First-principles data

r²SCAN+U run on BaMgVF6 [No. 163] finished: formation energy = -3.66 eV per atom
r²SCAN run on TiPtZn [No. 63] finished: formation energy = -0.79 eV per atom
r²SCAN run on Zr6Co2Al [No. 71] finished: formation energy = -0.18 eV per atom
r²SCAN run on Rb2EuGaSi4O12 [No. 15] finished: formation energy = -2.86 eV per atom
r²SCAN run on BaAlSn [No. 187] finished: formation energy = -0.56 eV per atom
r²SCAN run on HfTa2C2 [No. 71] finished: formation energy = -0.77 eV per atom
r²SCAN+rVV10 run on C15H16AgN3O3S [No. 2] finished: formation energy = -0.20 eV per atom
r²SCAN run on Ca2PtZn6 [No. 164] finished: formation energy = -0.42 eV per atom